[PBE+D3(BJ)] S₄Se₄TaW₃ [P3m1, #156]: formation energy from the elements = -0.80 eV/atom
[LDA] CuGaSe₂ [I4₁/amd, #141]: formation energy from the elements = -0.27 eV/atom [measured: CuGaSe2 (I-42d): formation enthalpy = -316.6 kJ/mol]
[MACE-MPA-0 (machine-learned potential)] MgO₃Zn₂ [P3m1, #156]: formation energy from the elements = -1.97 eV/atom
[PBEsol] Pb2SSe [Pmm2]: formation energy from the elements = -0.53 eV/atom
[PW91] AlNbO₄ [P4̄m2, #115] (remark: doubtful: it includes the strain energy of another functional's geometry): formation energy from the elements = -2.69 eV/atom
[LDA] Ba₂O₆SnZr [P4/mmm, #123]: formation energy from the elements = -3.23 eV/atom
[LAK] ordered LiI₀.₅Br₀.₅ [P4/mmm, #123]: formation energy from the elements = -1.63 eV/atom
[PBE] C₄SrZr [C2/m, #12]: formation energy from the elements = -0.04 eV/atom
[PBE] Ta2TiVO8 [Imm2]: formation energy from the elements = -2.76 eV/atom
[LDA] ordered Hf₀.₅Ti₀.₅GeO₄ [I4̄m2, #119]: formation energy from the elements = -2.75 eV/atom
[PBEsol] Mn2CoPd [P4/mmm]: formation energy from the elements = 0.00 eV/atom
[PBE] TaSiC2 [P-4m2]: formation energy from the elements = 0.19 eV/atom
[SevenNet-l3i5 (machine-learned potential)] Cd6SSe5 [R3]: formation energy from the elements = -0.63 eV/atom
[PET-OMAD-S (machine-learned potential)] Mg4SSeTe2 [Aem2]: formation energy from the elements = -1.06 eV/atom
[LDA] VMo3N4 [P-3m1] (remark: doubtful: it includes the strain energy of another functional's geometry): formation energy from the elements = -0.99 eV/atom
[RPBE] Cr₃Ir₂Mn₃ [P6̄m2, #187] (remark: doubtful: it includes the strain energy of another functional's geometry): formation energy from the elements = 0.04 eV/atom
[PBE] ordered Cd₀.₈Hg₀.₂Te [R3m, #160] (remark: doubtful: it includes the strain energy of another functional's geometry): formation energy from the elements = -0.37 eV/atom
[MACE-MPA-0+D3(BJ) (machine-learned potential)] GaLaTe₃ [P3m1, #156] (remark: doubtful: it relaxed to a cell whose proportions differ from the given one's by over 8%): formation energy from the elements = -0.79 eV/atom
[PBEsol] ordered Sn₀.₇₅Si₀.₂₅O₂ [R3̄, #148]: formation energy from the elements = -1.81 eV/atom
[PBE] HNaO₆Ta₂ [R3, #146]: formation energy from the elements = -2.22 eV/atom
[LDA] Ti5NiGe3Si3 [Imm2] (remark: doubtful: it includes the strain energy of another functional's geometry): formation energy from the elements = -0.44 eV/atom
[PBEsol] Al₂CuRu [P4/mmm, #123]: formation energy from the elements = -0.48 eV/atom
[r2SCAN] BSi₂Ta₆ [P6̄2m, #189]: formation energy from the elements = -0.48 eV/atom
[PBEsol] Fe₂IP [R3̄m, #166]: formation energy from the elements = -0.11 eV/atom